Computed values

crystal & symmetry & theory & lowest zone-center optical phonon frequency (negative if imaginary) [cm^-1] \\
\hline
SnGeBi4Te8 & Cm & SevenNet-l3i5+D3(BJ) (machine-learned potential) & 29.96 \\
GaAl$_{3}$N$_{3}$P & P3m1 & DFT (PBE) & 100.6 \\